Calculated properties

According to PBEsol, Ni₂Co₃IrRu₂ in Pmmm (+1.5% biaxial strain in the (001) plane, other dimensions held) has a net magnetic moment of 0.74 μB/atom.
According to HSEsol, Co₆TiSi₅ in Cmmm has a net magnetic moment of 0.50 μB/atom.